DFT results

a-SiAsSe (atomic ratio Si:As:Se = 38:29:33) / r2SCAN+rVV10 (remark: a learned potential made the glass) / harmonic specific heat at 100 K 0.227 J g⁻¹ K⁻¹ / harmonic specific heat at 150 K 0.293 J g⁻¹ K⁻¹ / harmonic specific heat at 200 K 0.335 J g⁻¹ K⁻¹ / harmonic specific heat at 250 K 0.361 J g⁻¹ K⁻¹ / harmonic specific heat at 300 K 0.378 J g⁻¹ K⁻¹ / harmonic specific heat at 400 K 0.398 J g⁻¹ K⁻¹
amorphous Si61Zr39 oxide / r2SCAN+rVV10 (remark: a learned potential made the glass) / harmonic specific heat at 100 K 0.222 J g⁻¹ K⁻¹ / harmonic specific heat at 150 K 0.342 J g⁻¹ K⁻¹ / harmonic specific heat at 200 K 0.438 J g⁻¹ K⁻¹ / harmonic specific heat at 250 K 0.516 J g⁻¹ K⁻¹ / harmonic specific heat at 300 K 0.578 J g⁻¹ K⁻¹ / harmonic specific heat at 400 K 0.669 J g⁻¹ K⁻¹